Calculated properties

AB-type thermal ALD process (A = NiCp2, B = Al(CH₃)₃) for Ni₂Al₃ on the Al-terminated Ni₂Al₃(101̄1) surface, doses: 10 Pa for 2 s then 100 Pa for 10 s, with 5 s purges; a mean-field microkinetic model on r²SCAN+rVV10//rev-vdW-DF2 (worse than guessing on published processes) (remark: this model missed its lab check; the model has no sink for the precursor's carbon, so any that stays limits growth; no growth of Ni2Al3, with solid C favoured; that may be false, as this functional puts deposition too far uphill); net number of Al atoms deposited per unit area per cycle at 200 °C: 0.00 atoms/nm²; net number of Ni atoms deposited per unit area per cycle at 200 °C: 0.00 atoms/nm²
thermal ALD of CuAl on Al/Cu-terminated η2-CuAl(001) (axes b < c < a) from Cu(dmap)2, then Al(N(CH3)2)3, then H2, doses: 10 Pa for 2 s then 100 Pa for 10 s then 100 Pa for 10 s, with 5 s purges, dmap: 1-dimethylamino-2-propoxide; a mean-field microkinetic model on RPBE//rev-vdW-DF2 (worse than guessing on published processes) (remark: this model missed its lab check; growth from the precursor alone may be false; the precursor already loosens a ligand as it lands; the model has no sink for the precursor's carbon, so any that stays limits growth; saturation is unsure, as dense layers rebuild the surface; the cycles deposit an excess of the co-reactant's metal, off the film's composition; the co-reactant alone keeps depositing its own metal); net number of Al atoms deposited per unit area per cycle at 200 °C: 1300 atoms/nm²; net number of Cu atoms deposited per unit area per cycle at 200 °C: 4.2 atoms/nm²